First-principles data

Crystal & Symmetry & Functional & Lowest optical phonon at the zone centre (negative if imaginary) [cm⁻¹] \\
\hline
Au2PdSn & I-4m2 & MACE-MPA-0 (machine-learned potential) & 60.42 \\